DFT results

monoclinic RhIrAl4 [C2/m]
functional: DFT-r2SCAN
Rh 4d partial density of states at the Fermi level per eV per Rh atom: 0.24
Ir 5d partial density of states at the Fermi level per eV per Ir atom: 0.26
Al 3p partial density of states at the Fermi level per eV per Al atom: 0.13

Au2InAl [P21/m]
functional: DFT-r2SCAN
Au 5d partial density of states at the Fermi level per eV per Au atom: 0.060
In 5s partial density of states at the Fermi level per eV per In atom: 0.099
In 5p partial density of states at the Fermi level per eV per In atom: 0.27
Al 3p partial density of states at the Fermi level per eV per Al atom: 0.27

cubic MnNiRhSn [F-43m]
functional: DFT-r2SCAN
Mn 3d partial density of states at the Fermi level per eV per Mn atom: 0.30
Ni 3d partial density of states at the Fermi level per eV per Ni atom: 1.36
Rh 4d partial density of states at the Fermi level per eV per Rh atom: 0.90
Sn 5s partial density of states at the Fermi level per eV per Sn atom: 0.045
Sn 5p partial density of states at the Fermi level per eV per Sn atom: 0.45

orthorhombic Zr6NbZn5 [Immm]
functional: DFT-r2SCAN
Zr 4d partial density of states at the Fermi level per eV per Zr atom: 1.09
Nb 4d partial density of states at the Fermi level per eV per Nb atom: 1.24
Zn 3d partial density of states at the Fermi level per eV per Zn atom: 0.018

tetragonal Mg2NiRh5B2 [P4/mbm]
functional: DFT-r2SCAN
Ni 3d partial density of states at the Fermi level per eV per Ni atom: 0.88
Rh 4d partial density of states at the Fermi level per eV per Rh atom: 0.42
B 2p partial density of states at the Fermi level per eV per B atom: 0.12

hexagonal Hf6ZnSn2 [P-62m]
functional: DFT-r2SCAN
Hf 5d partial density of states at the Fermi level per eV per Hf atom: 0.92
Zn 3d partial density of states at the Fermi level per eV per Zn atom: 0.054
Sn 5s partial density of states at the Fermi level per eV per Sn atom: 0.014
Sn 5p partial density of states at the Fermi level per eV per Sn atom: 0.12

CaAl2Ge2 [P63/mmc]
functional: DFT-r2SCAN
Ca 3d partial density of states at the Fermi level per eV per Ca atom: 0.096
Al 3p partial density of states at the Fermi level per eV per Al atom: 0.039
Ge 4s partial density of states at the Fermi level per eV per Ge atom: 0.014
Ge 4p partial density of states at the Fermi level per eV per Ge atom: 0.13

SrMg4ZnIn2 [R-3m]
functional: DFT-r2SCAN
Sr 4d partial density of states at the Fermi level per eV per Sr atom: 0.58
Zn 3d partial density of states at the Fermi level per eV per Zn atom: 0.005
In 5s partial density of states at the Fermi level per eV per In atom: 0.025
In 5p partial density of states at the Fermi level per eV per In atom: 0.39

BaMg2Ge [P4/nmm]
functional: DFT-r2SCAN
Ba 5d partial density of states at the Fermi level per eV per Ba atom: 0.33
Ge 4s partial density of states at the Fermi level per eV per Ge atom: 0.017
Ge 4p partial density of states at the Fermi level per eV per Ge atom: 0.12

Pd8PtGe2 [C2/m]
functional: DFT-r2SCAN
Pd 4d partial density of states at the Fermi level per eV per Pd atom: 0.40
Pt 5d partial density of states at the Fermi level per eV per Pt atom: 1.23
Ge 4s partial density of states at the Fermi level per eV per Ge atom: 0.10
Ge 4p partial density of states at the Fermi level per eV per Ge atom: 0.27

hexagonal Ir9In5B4 [P-62m]
functional: DFT-r2SCAN
Ir 5d partial density of states at the Fermi level per eV per Ir atom: 0.45
In 5s partial density of states at the Fermi level per eV per In atom: 0.062
In 5p partial density of states at the Fermi level per eV per In atom: 0.17
B 2p partial density of states at the Fermi level per eV per B atom: 0.095

orthorhombic Mg5Ag2In4 [Pbam]
functional: DFT-r2SCAN
Ag 4d partial density of states at the Fermi level per eV per Ag atom: 0.036
In 5s partial density of states at the Fermi level per eV per In atom: 0.10
In 5p partial density of states at the Fermi level per eV per In atom: 0.48

rhombohedral PdGaO2 [R-3m]
functional: DFT-r2SCAN
Pd 4d partial density of states at the Fermi level per eV per Pd atom: 0.33
Ga 4s partial density of states at the Fermi level per eV per Ga atom: 0.001
Ga 4p partial density of states at the Fermi level per eV per Ga atom: 0.002
O 2p partial density of states at the Fermi level per eV per O atom: 0.026

monoclinic Ti2Ta2C3 [C2/m]
functional: DFT-r2SCAN
Ti 3d partial density of states at the Fermi level per eV per Ti atom: 0.38
Ta 5d partial density of states at the Fermi level per eV per Ta atom: 0.51
C 2p partial density of states at the Fermi level per eV per C atom: 0.064

Y6PSe3S2 [C2/m]
functional: DFT-r2SCAN
Y 4d partial density of states at the Fermi level per eV per Y atom: 0.63
P 3p partial density of states at the Fermi level per eV per P atom: 0.051
Se 4p partial density of states at the Fermi level per eV per Se atom: 0.075
S 3p partial density of states at the Fermi level per eV per S atom: 0.049

orthorhombic Mg3Ga6Al [Immm]
functional: DFT-r2SCAN
Ga 4s partial density of states at the Fermi level per eV per Ga atom: 0.092
Ga 4p partial density of states at the Fermi level per eV per Ga atom: 0.30
Al 3p partial density of states at the Fermi level per eV per Al atom: 0.27